Computed values

Calculations on silicon carbide (SiC) (space group F4̄3m, No. 216) (lattice fixed to that of GeC) with DFT-LDA yield a Voigt-Reuss-Hill Poisson ratio ν_VRH of 0.059, a longitudinal acoustic velocity (polycrystalline average) of 11.12 km s⁻¹, a transverse elastic wave velocity in the polycrystal of 7.616 km s⁻¹ and a Debye temperature from elastic wave velocities of 1096 K. In experiments on SiC (3C, F-43m), the Poisson's ratio is 0.17 (298 K, isotropic aggregate average from single-crystal elastic constants). In experiments on unstrained SiC (3C, F-43m), the Debye temperature is 1200 K (300 K). In experiments on unstrained SiC (cubic, F-43m), the longitudinal speed of sound is 11.2 km/s. In experiments on unstrained SiC (phase not stated), the transverse speed of sound is 7.8 km/s (ceramic, armour-grade tile, density 3.154 g/cm3, ultrasonic).